First-principles data

1. HfWGeSi3 (space group P4mm): r2SCAN ρ 9.564 g/cm³, mean NN distance 2.651 Å, a-axis lattice constant 3.268 Å, c 8.442 Å, average of the 10 shortest interatomic distances from the Hf site 2.816 Å